DFT results

## KOH·4H2O (#14), (11-1) slab, top layer O, then KH3, from the bulk band edges
hybrid DFT (HSE06) results
E_vac − E_VBM: 7.41 eV

## Zr4NbC4 (I4/m), (001) surface, ending in Zr4NbC4 over Zr4NbC4
DFT (r2SCAN) results
isotropic surface stress f (tensile positive): 2.7 N/m

## Sc5AsS4 (Immm), (011) surface, ending in half a plane of Sc over S, Sc, S, Sc and As
DFT (r2SCAN) results
work function: 2.35 eV

## CaF2 (Fm-3m), vacancy of F next to a vacancy of F
DFT (r2SCAN) results
remark: at or just beyond a band edge in HSE06
charge-state transition level (-/2-) referenced to the VBM: 8.52 eV